Calculated properties

crystal & symmetry & system & functional & lowest optical phonon frequency at Γ (imaginary shown as negative) [cm-1] \\
\hline
BiSeBr & P21/m & +2.25% shear strain between [010] and [100] & LDA & 28.94 \\